Calculated properties

compound & case & theory & remark & Ni-Si bond length (min) [angstrom] & longest Ni-Si bond distance [angstrom] & d_min(Ni_surf–C_ads) [angstrom] & Ni-C bond length to adsorbate (max) [angstrom] \\
\hline
bare, unpassivated NiSi(010) (space group No. 62, Pnma setting, b shortest) & surface Ni atom (bonded to 4 Si, and to 2 C of the adsorbate; 0.2 Å above the adsorbate-free surface's top heavy atom) beside intact adsorbed CoCp(CO)2, 0.89 nm⁻² coverage & r2SCAN+rVV10 & the thin slab distorts; the surface is metastable, as it has a lower form; partly dissociated, with a bond stretched by over 18%; a bond of the surface opens & 2.24 & 2.38 & 2.23 & 2.31 \\